Calculations on one N2 molecule on isolated monolayer h-BN perforated by a ten-atom, two-ring pore with 8 edge atoms each passivated by one H (the relaxed defect's two sides differ, and one is called the upper) with RPBE-D3(0) on r2SCAN+rVV10 geometries (remark: r2SCAN+rVV10 missed its lab check on the few such cases measured; partly strain, at r2SCAN+rVV10's lattice constant) yield a barrier to pass through the sheet from its deepest physisorption well of 0.15 eV.